| Crystal | System | Theory | Remark | Fermi level, counted upwards from the conduction band minimum, at which the ion takes two electrons and parts into a neutral O vacancy and a distant ion (charge +1) [eV] |
|---|---|---|---|---|
| F on O's site in amorphous InGaZnO4 of low density (5.24 g/cm³) | at an O site originally bonded to Ga at 1.87 Å, In at 2.11 Å, In at 2.15 Å | DD-PBE0 | a learned potential made the glass; not checked against measurements; one site in one model; it settled at another place or with other bonds | -0.35 |
| substitutional Cl at the O site in a-InGaZnO with In:Ga:Zn = 1:1:2 | at an O site originally bonded to Ga at 1.90 Å, Zn at 2.08 Å, In at 2.09 Å, Zn at 2.25 Å | DFT-HSE06 | a learned potential made the glass; not checked against measurements; one site in one model; a lower form exists; includes a lasting rearrangement of the glass | -0.02 |
| substitutional F at the O site in a-InGaZnO with In:Ga:Zn = 3:1:2 | at an O site originally bonded to In at 2.09 Å, In at 2.10 Å, In at 2.15 Å | DD-PBE0 | a learned potential made the glass; not checked against measurements; one site in one model | 0.45 |
| one Cl atom replacing one O atom in amorphous In-Zn oxide (In:Zn atomic ratio 1:3) | at an O site originally bonded to Zn at 1.98 Å, Zn at 2.03 Å, Zn at 2.04 Å, In at 2.06 Å | HSE06 (relaxed in HSE06) | a learned potential made the glass; not checked against measurements; one site in one model | 0.49 |
| one F atom replacing one O atom in amorphous Ga-Zn oxide (Ga:Zn atomic ratio 5:1) | at an O site originally bonded to Ga at 1.79 Å, Ga at 1.88 Å, Ga at 1.91 Å | HISS | a learned potential made the glass; not checked against measurements; one site in one model; it settled at another place or with other bonds | -0.80 |
| Cl on O's site in amorphous In-Zn oxide (In:Zn = 1:2) | at an O site originally bonded to Zn at 1.92 Å, Zn at 1.99 Å, Zn at 2.08 Å, In at 2.10 Å | DD-PBE0 | a learned potential made the glass; not checked against measurements; one site in one model | 0.28 |
| one F atom replacing one O atom in amorphous In-Ga oxide (In:Ga atomic ratio 1:1) | at an O site originally bonded to Ga at 2.02 Å, In at 2.09 Å, In at 2.17 Å, In at 2.33 Å | DD-PBE0 | a learned potential made the glass; not checked against measurements; one site in one model | -0.22 |
| one F atom replacing one O atom in amorphous In-Zn oxide (In:Zn atomic ratio 1:5) | at an O site originally bonded to Zn at 1.96 Å, Zn at 1.99 Å, Zn at 2.01 Å, Zn at 2.09 Å | DD-PBE0 | a learned potential made the glass; not checked against measurements; one site in one model; includes a lasting rearrangement of the glass | 0.62 |
| substitutional F at the O site in a-InGaZnO with In:Ga:Zn = 1:1:4 | mean over sites | DFT-r2SCAN | a learned potential made the glass; not checked against measurements; the sites that gave a value needn't be typical | 0.73 |
| substitutional F at the O site in a-InGaZnO with In:Ga:Zn = 1:4:1 | at an O site originally bonded to Ga at 1.83 Å, Ga at 1.87 Å, In at 2.25 Å | DFT-HSE06 | a learned potential made the glass; not checked against measurements; one site in one model | 0.15 |
| one Cl atom replacing one O atom in amorphous Ga-Zn oxide (Ga:Zn atomic ratio 1:5) | at an O site originally bonded to Ga at 1.80 Å, Ga at 1.82 Å, Zn at 1.96 Å | HISS | a learned potential made the glass; not checked against measurements; one site in one model; includes a lasting rearrangement of the glass | 0.22 |
| substitutional F at the O site in a-InGaZnO with In:Ga:Zn = 2:3:1 | at an O site originally bonded to Ga at 1.91 Å, Zn at 1.95 Å, Zn at 1.98 Å, In at 2.20 Å | HISS | a learned potential made the glass; not checked against measurements; one site in one model; a lower form of another sort isn't counted | -0.20 |
| one F atom replacing one O atom in amorphous Ga-Zn oxide (Ga:Zn atomic ratio 1:1) | at an O site originally bonded to Ga at 1.85 Å, Ga at 1.89 Å, Zn at 2.12 Å, Zn at 2.25 Å | DFT-HSE06 | a learned potential made the glass; not checked against measurements; one site in one model | 0.23 |
| substitutional F at the O site in a-InGaZnO with In:Ga:Zn = 2:1:1 | at an O site originally bonded to Ga at 1.79 Å, Zn at 1.93 Å, In at 2.08 Å | HSE06 (relaxed in HSE06) | a learned potential made the glass; not checked against measurements; one site in one model | 0.66 |
| fluorine incorporated in place of oxygen in the amorphous In2O3 network | at an O site originally bonded to In at 2.09 Å, In at 2.14 Å, In at 2.21 Å, In at 2.27 Å | HISS | a learned potential made the glass; not checked against measurements; one site in one model | 0.60 |
| F on O's site in amorphous In-Ga-Zn oxide (In:Ga:Zn = 1:3:6) | at an O site originally bonded to Ga at 1.85 Å, Zn at 1.96 Å, Zn at 2.05 Å, In at 2.63 Å | DFT-HSE06 | a learned potential made the glass; not checked against measurements; one site in one model | 0.37 |
| one Cl atom replacing one O atom in amorphous In-Zn oxide (In:Zn atomic ratio 5:1) | at an O site originally bonded to In at 2.04 Å, In at 2.07 Å, In at 2.11 Å | DFT-HSE06 | a learned potential made the glass; not checked against measurements; one site in one model; it settled at another place or with other bonds | 1.05 |
| one F atom replacing one O atom in amorphous Ga-Zn oxide (Ga:Zn atomic ratio 1:2) | at an O site originally bonded to Ga at 1.86 Å, Ga at 1.87 Å, Zn at 2.00 Å | HISS | a learned potential made the glass; not checked against measurements; one site in one model | -0.17 |
| substitutional F at the O site in a-InGaZnO with In:Ga:Zn = 1:3:2 | at an O site originally bonded to Ga at 1.82 Å, Ga at 1.88 Å, Zn at 1.94 Å | DFT-HSE06 | a learned potential made the glass; not checked against measurements; one site in one model | 0.14 |
| one F atom replacing one O atom in amorphous In-Ga oxide (In:Ga atomic ratio 1:2) | at an O site originally bonded to Ga at 1.82 Å, In at 2.10 Å, In at 2.21 Å | HISS | a learned potential made the glass; not checked against measurements; one site in one model | 0.12 |
| F on O's site in amorphous In-Ga-Zn oxide (In:Ga:Zn = 5:1:6) | mean over sites | DD-PBE0 | a learned potential made the glass; not checked against measurements; some of the neutral vacancies are shallow in r2SCAN, and may ionise in a larger cell | 0.29 |
| substitutional Cl at the O site in a-InGaZnO with In:Ga:Zn = 10:1:1 | mean over sites | HSE06 (relaxed in HSE06) | a learned potential made the glass; not checked against measurements; the sites that gave a value needn't be typical; some of the neutral vacancies are shallow in r2SCAN, and may ionise in a larger cell | 0.56 |
| Cl on O's site in amorphous In-Ga-Zn oxide (In:Ga:Zn = 3:2:1) | mean over sites | HISS | a learned potential made the glass; not checked against measurements; some of the neutral vacancies are shallow in r2SCAN, and may ionise in a larger cell | 0.45 |
| substitutional F at the O site in a-InGaZnO with In:Ga:Zn = 2:1:2 | at an O site originally bonded to Zn at 1.88 Å, Ga at 2.07 Å, In at 2.16 Å, In at 2.34 Å | DFT-r2SCAN | a learned potential made the glass; not checked against measurements; one site in one model | 1.07 |